DFT results

formula  space group  theory  result
Hg<sub>6</sub>Cr<sub>2</sub>O<sub>9</sub>  P2<sub>1</sub>2<sub>1</sub>2<sub>1</sub>  r2SCAN+U  computed direct gap E<sub>g</sub>^dir 2.18 eV; computed E<sub>g</sub> (with SOC) 2.14 eV; computed E<sub>g</sub>^dir (with SOC) 2.17 eV
HfPt4Al3  R-3m  r²SCAN  d<sub>NN</sub>(Pt–Al) 2.49 Å; d<sub>NN</sub>(Hf–Pt) 2.87 Å
CaYPd5Ge2  P4/mmm  r²SCAN  mean Bader atomic volume of calcium 11.8 Å3; mean Bader atomic volume of yttrium 15.6 Å3; mean Bader atomic volume of palladium 19.8 Å3; mean Bader atomic volume of germanium 16.9 Å3
C<sub>18</sub>H<sub>10</sub>O<sub>3</sub>S<sub>3</sub>  P-1  r2SCAN+rVV10  hole effective mass at 23° from [110] 2.7 m_0; hole mass 25° off the a-axis 4.5 m_0; hole effective mass at 11° from [011] 12 m_0
Ni<sub>4</sub>IrPt<sub>3</sub>  C2/m  r²SCAN  magnetic moment per atom 0.7 Bohr magnetons per atom
C<sub>4</sub>H<sub>12</sub>N<sub>14</sub>O<sub>2</sub>  P2<sub>1</sub>/c  r2SCAN+rVV10  elastic stiffness C11 22.2 GPa; elastic stiffness C12 11.5 GPa; elastic stiffness C13 10.0 GPa; elastic stiffness C22 40.2 GPa; elastic stiffness C23 25.0 GPa; elastic stiffness C33 43.7 GPa
Cr3SnS8  R-3m  r²SCAN  d<sub>NN</sub>(Cr–S) 2.37 Å; d<sub>NN</sub>(Sn–S) 2.55 Å
ZnAuTe<sub>2</sub>  I-42d  r2SCAN+rVV10  volume-normalised absorption cross-section of a small spherical particle in water over 400–700 nm 10 μm²/μm³; volume-normalised absorption cross-section of a small spherical particle in water over 700–1350 nm 24 μm²/μm³
Fe<sub>2</sub>Ge<sub>3</sub>O<sub>8</sub>  C2/m  HSE  computed direct gap E<sub>g</sub>^dir 2.49 eV
BaLaCuRuO6  I-4  r2SCAN with spin–orbit coupling  Cu orbital magnetic moment (spin quantization axis along c) 0.079 μB; Ru orbital magnetic moment (spin quantization axis along c) -0.020 μB; orbital moment of Cu for a-axis magnetisation 0.024 μB; orbital moment of Ru for a-axis magnetisation -0.016 μB
Ta<sub>6</sub>VPt  Pm-3  r²SCAN  G-modulus 109 GPa; Young's modulus of elasticity 280 GPa; Poisson ratio (ν) 0.29; ρ 16.1 g/cc; K 221 GPa; universal anisotropic index 0.26
Rb<sub>2</sub>NpO<sub>2</sub>F<sub>4</sub>  C2/m  r2SCAN+U  mean Bader atomic volume of rubidium 25.1 Å3; mean Bader atomic volume of neptunium 14.4 Å3; mean Bader atomic volume of oxygen 16.4 Å3; mean Bader atomic volume of fluorine 15.9 Å3
Pd2SnAs  P21/c  r²SCAN  V<sub>zz</sub>(Sn) -8.16 ×10²¹ V/m²; quadrupole asymmetry parameter for tin 0.79; V<sub>zz</sub>(As) -7.24 ×10²¹ V/m²; quadrupole asymmetry parameter for arsenic 0.72; abs(C<sub>Q</sub>) for As 54.4 MHz; highest pure quadrupole resonance frequency of arsenic 29.5 MHz
La<sub>4</sub>O<sub>4</sub>S<sub>3</sub>  Amm2  r²SCAN  incompressibility 85 GPa
Cd2Ga3CrO8  R-3m  r2SCAN with spin–orbit coupling  Cr orbital magnetic moment (spin quantization axis along c) -0.022 μB; orbital moment of Cr for a-axis magnetisation -0.026 μB
Mg<sub>5</sub>Ga<sub>4</sub>  C2/m  r²SCAN  elastic stiffness C44 25.1 GPa; elastic stiffness C55 20.3 GPa; elastic stiffness C66 26.7 GPa; elastic stiffness C15 1.0 GPa; elastic stiffness C25 -1.8 GPa; elastic stiffness C35 -4.9 GPa